Within phonons alone in r2SCAN, at 300 K, monoclinic LaZnGa in #12 is found to have an electronic mean free path ℓ at room temperature from r²SCAN, with any spin–orbit coupling correction included of 7.4 nm and a ρph(300 K) from r2SCAN with any SOC correction of 63.06 uOhm cm.
Within the Boltzmann equation for a metal (on r2SCAN's electron-phonon coupling, with PBEsol's spin-orbit correction), tetragonal HfZr4C4 in #87 is found to have an electronic mean free path ℓ at room temperature from r²SCAN, with any spin–orbit coupling correction included of 10.1 nm, a ρph(300 K) from r2SCAN with any SOC correction of 24.19 uOhm cm, an electrical resistivity of a square nanowire 8 nm wide at room temperature (r2SCAN, with any SOC correction) of 40.8 uOhm cm, a Drude momentum relaxation time of electrons at room temperature in r2SCAN, with any spin-orbit coupling correction included of 17.9 fs, a ρ_max/ρ_min over crystal directions of 1.09 and an electron-phonon resistivity at room temperature along the direction of highest conductivity of 22.85 uOhm cm.